Computed values

Formula & Symmetry & System & Functional & Remark & Frequency up to which the spectral thermal conductivity integrates to 50% of κ_lat [THz] & Phonon mean free path Λ corresponding to a normalized cumulative thermal conductivity of 50% [nm] \\
\hline
ZnInGaO4 & R3m & platinum dopant on a gallium site (Pt_Ga), ordered model, q = -1, Pt relaxed off-site, without phonon–carrier scattering, n_def = 1×10²⁰ cm⁻³, T = 300 K, BTE-RTA & r2SCAN + T-matrix and Boltzmann transport & this method missed its lab check on dopants that give free carriers; the defect's scattering is probably a little low; the real, disordered material conducts heat much less well & 1.3 & 230 \\
4H-SiC & - & scandium dopant on a carbon site (Sc_C), Sc_C(h) in 4H, charge state +3, 2 unpaired e⁻, off-center, interstitial–vacancy-pair-like, phonon scattering by free carriers omitted, N = 1×10^20 cm^-3, T = 300 K, RTA & PBEsol (partly with r2SCAN force constants) + T-matrix and Boltzmann transport & the same calculation in r2SCAN missed its lab check on dopants that give free carriers; the defect's scattering is probably a little low; leaves out scattering by the defect's spin or reorientation; from a small supercell, whose images affect the defect strongly & 2.0 & 2100 \\
zinc-blende ZnTe & - & phosphorus dopant on a zinc site (P_Zn), +1 charge state, 1 × 10²⁰ defects per cm³, at 300 K within the relaxation time approximation, excluding scattering by free carriers & r2SCAN + T-matrix and Boltzmann transport & this method missed its lab check on dopants that give free carriers; the defect's scattering is probably a little low & 1.5 & 69 \\
zinc-blende BP & F-43m & W on B's site, neutral, 1 unpaired electron, 1e20 defects/cm³, 300 K, relaxation-time approximation & r2SCAN + T-matrix and Boltzmann transport & this method missed its lab check; leaves out scattering by the defect's spin or reorientation; rough, as its electronic state depends on the k-points; the force constants are rough; sensitive to a small gap between the defect's levels & 6.4 & 61 \\
BN & F-43m & chlorine interstitial (Cl_i), +1 charge state, 1 × 10²⁰ defects per cm³, at 300 K within the relaxation time approximation, excluding scattering by free carriers & r2SCAN + T-matrix and Boltzmann transport & this method missed its lab check on dopants that give free carriers; the defect's scattering is probably a little low; may not be converged in the phonon mesh; rough, as a distortion around the defect is nearly unstable & 12 & 60 \\
zinc-blende GaAs & F-43m & zirconium dopant on a gallium site (Zr_Ga), uncharged, spin moment 1 μB per defect, 1e20 defects per cm³, 300 K, single-mode relaxation time approximation & HSE06 (partly with r2SCAN force constants) + T-matrix and Boltzmann transport & the same calculation in r2SCAN missed its lab check; leaves out scattering by the defect's spin or reorientation; from a small supercell, whose images affect the defect strongly & 2.5 & 80 \\
c-Si & - & rhodium substitutional (Rh_Si), uncharged, spin moment 1 μB per defect, 1e20 defects per cm³, 300 K, single-mode relaxation time approximation & r2SCAN + T-matrix and Boltzmann transport & this method missed its lab check; leaves out scattering by the defect's spin or reorientation; rough, as its electronic state depends on the k-points & 3.9 & 71 \\